Computed values

Ga₂Hf₅C₃ [R3̄m, rhombohedral] (-1.6% (101̄0) biaxial strain) was studied in r2SCAN, where its out-of-plane strain normal to (101̄0) equals 0.792 %. AlGa₂Ni₄Lu [R3̄m, rhombohedral] (+1% (101̄0) biaxial strain) was studied in r2SCAN, where its out-of-plane strain normal to (101̄0) equals -0.852 %. Fe₈TiHf₃ [R3m, rhombohedral] (-1.5% (101̄0) biaxial strain) was studied in PBEsol (remark: doubtful), where its out-of-plane strain normal to (101̄0) equals 1.236 %. Within r2SCAN, Mo₅Ta₂ [R3̄m, rhombohedral] (-2% (101̄0) biaxial strain) is found to have an out-of-plane strain normal to (101̄0) of 2.097 %. Within r2SCAN, CrB2 [R-3m] (+2.4% biaxial strain in the (10-10) plane) is found to have an out-of-plane strain normal to (101̄0) of -0.940 %. Within r2SCAN, Zn₂Hg₃Mg₂Te₇ [R3m, rhombohedral] (-1.5% (101̄0) biaxial strain) is found to have an out-of-plane strain normal to (101̄0) of 1.457 %. Within r2SCAN, CaCoNi2Ga4 [R-3m] (-1.5% biaxial strain in the (10-10) plane) is found to have an out-of-plane strain normal to (101̄0) of 1.245 %. Within PBEsol, ZnRh₂Ba₂ [R3̄m, rhombohedral] (+0.8% (101̄0) biaxial strain) is found to have an out-of-plane strain normal to (101̄0) of -0.243 %. Cr₂Ti₂HfN₅ [R3m, rhombohedral] (-1.2% (101̄0) biaxial strain) was studied in r2SCAN, where its out-of-plane strain normal to (101̄0) equals 0.702 %. Sc₂TeS [R3m, rhombohedral] (-1% (101̄0) biaxial strain) was studied in r2SCAN, where its out-of-plane strain normal to (101̄0) equals 0.722 %.